DFT results

Q: What does PBEsol ΔSCF on r2SCAN+rVV10 geometries give for a surface Ru atom (bonded to 9 Ru, and to 2 C and Ru of the adsorbate; 0.2 Å above the adsorbate-free surface's top heavy atom) beside reacted (benzene)(1,3-cyclohexadiene)ruthenium (split into C12H13Ru (on Ru) and H (on Ru)) on bare Ru(0001) (coverage 0.99 per nm²) (remark: its lab check passed, but had no case like this; other products may be lower)?
A: The Ru 3d5/2 core-level binding energy (CLBE, Fermi-level reference, aligned to one measured peak) is 279.95 eV and the Ru 3d5/2 CLS relative to the substrate component is -0.05 eV.

Q: What does PBEsol ΔSCF on r2SCAN+rVV10 geometries give for a surface Ru atom (bonded to 6 Al and 4 Ru, and to C and O of the adsorbate; 0.1 Å above the adsorbate-free surface's top heavy atom) beside intact adsorbed acetic acid on clean RuAl(110) (coverage 1.00 per nm²) (remark: its lab check passed, but had no case like this; its calibration, in a metal, may not carry over)?
A: The Ru 3d5/2 core-level binding energy (CLBE, Fermi-level reference, aligned to one measured peak) is 279.11 eV.